Calculated properties

formula  symmetry  system  method  non-dissociative NH3 adsorption energy with the RPBE functional [eV]
molybdenum selenide (Mo24Se31)  R3  (02-21) surface  RPBE  -0.95
Sc2CSe  P63/mmc  (10-10) surface  RPBE  -0.74
ThYLa22OTe46  P1  (001) surface  RPBE  -0.75